Calculated properties

r2SCAN+rVV10 gives Cs<sub>2</sub>Gd<sub>2</sub>Se<sub>3</sub>S in P3m1 an effective mass of electrons in the (001) plane of 0.55 mₑ and an electron m* (∥ c) of 0.62 mₑ.
DFT (r2SCAN) predicts that Ca<sub>2</sub>TiGeO<sub>6</sub> in P4/mmm has an effective mass of electrons in the (001) plane of 5.6 mₑ and an electron m* (∥ c) of 0.78 mₑ.
DFT (r2SCAN) gives SrB2S4 in Cc an electron effective mass along a direction 9° from [10−1] of 0.70 mₑ, an electron effective mass along a direction 14° from [101] of 1.4 mₑ and a m<sub>e</sub>* along b of 3.1 mₑ.
DFT (r2SCAN) predicts that NaCa<sub>2</sub>HgF<sub>8</sub> in Pmmm has a m<sub>e</sub>* along b of 16 mₑ and an electron m* (∥ c) of 18 mₑ.
r2SCAN+rVV10 gives Cs<sub>2</sub>TaBr<sub>2</sub>Cl<sub>4</sub> in I4/mmm an effective mass of electrons in the (001) plane of 2.6 mₑ and an electron m* (∥ c) of 2.5 mₑ.
r2SCAN+rVV10 predicts that C20H26CdN4O12S2 in P-1 has an electron effective mass m<sub>e</sub>* at 2° from a of 13 mₑ.
DFT (r2SCAN) gives Tl2(HF2)2F in P-1 an effective electron mass at 18° to the ab-plane normal of 1.2 mₑ, a m<sub>e</sub>* at 21° from b of 2.3 mₑ and an electron effective mass m<sub>e</sub>* at 13° from a of 12 mₑ.
r2SCAN+rVV10 gives Cr2SeSBr2 in Pmm2 a m<sub>e</sub>* along b of 0.20 mₑ, a m<sub>e</sub>* along a of 7.9 mₑ and an electron m* (∥ c) of 24 mₑ.
DFT (r2SCAN) gives Li<sub>2</sub>CaMgCl<sub>6</sub> in R3 an effective mass of electrons in the (001) plane of 1.3 mₑ and an electron m* (∥ c) of 1.9 mₑ.
r2SCAN+rVV10 gives Ag<sub>2</sub>PbHgCl<sub>6</sub> in R3 an effective mass of electrons in the (001) plane of 1.8 mₑ and an electron m* (∥ c) of 1.3 mₑ.
DFT (r2SCAN) predicts that Ag<sub>2</sub>CuP<sub>2</sub>O<sub>7</sub> in C2/c has an electron effective mass along a direction 28° from [101] of 12 mₑ, a m<sub>e</sub>* along b of 27 mₑ and an electron effective mass along a direction 10° from [10−1] of 46 mₑ.
DFT (r2SCAN) gives NaLiZnH<sub>4</sub> in Cmcm an electron m* (∥ c) of 0.47 mₑ, a m<sub>e</sub>* along b of 0.75 mₑ and a m<sub>e</sub>* along a of 0.78 mₑ.
DFT (r2SCAN) gives K<sub>2</sub>LiAl<sub>3</sub>F<sub>12</sub> in R-3m an effective mass of electrons in the (001) plane of 0.60 mₑ and an electron m* (∥ c) of 0.61 mₑ.
r2SCAN+U predicts that NdCdCr<sub>2</sub>O<sub>8</sub> in I-4m2 has an effective mass of electrons in the (001) plane of 1.9 mₑ and an electron m* (∥ c) of 1.8 mₑ.
DFT (r2SCAN) gives Li<sub>2</sub>Al(CO<sub>3</sub>)(PO<sub>4</sub>) in P2<sub>1</sub>/m a m<sub>e</sub>* along b of 14 mₑ, an electron effective mass at 10° from the normal to the bc plane of 24 mₑ and an effective electron mass at 10° to the c direction of 43 mₑ.
DFT (r2SCAN) predicts that thorite (ThSiO<sub>4</sub>) has an effective mass of electrons in the (001) plane of 4.4 mₑ and an electron m* (∥ c) of 2.4 mₑ.
r2SCAN+U predicts that Co<sub>2</sub>FeV<sub>3</sub>(PO<sub>4</sub>)<sub>6</sub> in P1 has an electron effective mass along a direction 8° from [10−1] of 16 mₑ and an electron effective mass at 23° from the normal to the ac plane of 22 mₑ.
r2SCAN+rVV10 gives BeIn<sub>2</sub>Se<sub>4</sub> in I-4 an effective mass of electrons in the (001) plane of 0.18 mₑ and an electron m* (∥ c) of 0.26 mₑ.
r2SCAN+rVV10 predicts that Rb₄La₃UTe₈ in R3̄m, #166 has an effective mass of electrons in the (001) plane of 0.59 mₑ and an electron m* (∥ c) of 0.81 mₑ.
r2SCAN+rVV10 predicts that GeP<sub>2</sub>Se<sub>6</sub> in R3 has an effective mass of electrons in the (001) plane of 0.20 mₑ and an electron m* (∥ c) of 0.34 mₑ.
DFT (r2SCAN) predicts that MgCdPu2O8 in Cmmm has an electron m* (∥ c) of 1.7 mₑ.
r2SCAN+U gives NiNb<sub>2</sub>O<sub>6</sub> in P4<sub>2</sub>/mnm an effective mass of electrons in the (001) plane of 4.3 mₑ and an electron m* (∥ c) of 1.0 mₑ.
DFT (r2SCAN) predicts that SrLaCuGaO<sub>5</sub> in Cm has an effective electron mass at 8° to the c direction of 0.89 mₑ and an electron effective mass at 8° from the normal to the bc plane of 0.93 mₑ.
r2SCAN+rVV10 predicts that Sn<sub>2</sub>SeI<sub>2</sub> in R-3m has an effective mass of electrons in the (001) plane of 0.24 mₑ and an electron m* (∥ c) of 0.53 mₑ.
r2SCAN+rVV10 predicts that chalcopyrite AgAlTe<sub>2</sub> has an effective mass of electrons in the (001) plane of 0.15 mₑ and an electron m* (∥ c) of 0.14 mₑ.
r2SCAN+U predicts that Rb2MnZr3O8 in R3m has an effective mass of electrons in the (001) plane of 1.5 mₑ and an electron m* (∥ c) of 14 mₑ.
r2SCAN+rVV10 predicts that C<sub>29</sub>H<sub>20</sub>CoN<sub>2</sub>O<sub>3</sub>P in C2 has a m<sub>e</sub>* along b of 6.0 mₑ.
DFT (r2SCAN) gives Na<sub>5</sub>V<sub>2</sub>N<sub>5</sub> in C2/m a m<sub>e</sub>* along b of 1.6 mₑ, an effective electron mass at 5° to the c direction of 7.3 mₑ and an electron effective mass at 5° from the normal to the bc plane of 17 mₑ.
r2SCAN+rVV10 predicts that BiGaS<sub>3</sub> in Ama2 has a m<sub>e</sub>* along a of 0.27 mₑ, a m<sub>e</sub>* along b of 0.28 mₑ and an electron m* (∥ c) of 0.88 mₑ.
DFT (r2SCAN) predicts that NaMg<sub>4</sub>(AsO<sub>4</sub>)<sub>3</sub> in I-42d has an effective mass of electrons in the (001) plane of 0.42 mₑ and an electron m* (∥ c) of 0.49 mₑ.
r2SCAN+U predicts that Rb<sub>2</sub>Li<sub>2</sub>CoO<sub>4</sub> in P-1 has a m<sub>e</sub>* at 2° from b of 27 mₑ.
r2SCAN+U gives CsFeMo₂O₈ in P3̄, #147 an effective mass of electrons in the (001) plane of 2.8 mₑ.